First-principles data

- zircon (ZrSiO4), C_i: r2SCAN nearest-neighbour C–O distance, charge state +4 1.39 Å, nearest-neighbour C–O distance, charge state +2 1.24 Å, nearest-neighbour C–O distance, charge state -2 1.49 Å
- rhombohedral LAO, C_i: r2SCAN nearest-neighbour C–O distance, charge state -2 1.43 Å